Computed values

We ran vdW-DF-cx on a (111) film of Pd6Zn2B (about 9 Å thick (on the ordered crystal's own axes), with Pt for the outermost Pd) (remark: doubtful) and found that its density of states within about 0.2 eV of the Fermi level is 0.465 states/eV per atom. We ran PBEsol on Y2HfN3 (I4/mmm, no. 139) and found that its density of states within about 0.2 eV of the Fermi level is 0.181 states/eV per atom, its shear modulus (Hill average) is 147.5 GPa, its Young's modulus (Hill average) is 355.3 GPa, its elastic constant C11 is 386.0 GPa, its elastic constant C12 is 128.4 GPa and its elastic constant C13 is 86.09 GPa.